First-principles data

At the DFT (PBEsol) level, YScAlN3 [P3m1] ((0001) biaxial strain, ε = +0.5%) (remark: without LO-TO splitting) shows a highest Γ-point phonon frequency of 654 1/cm.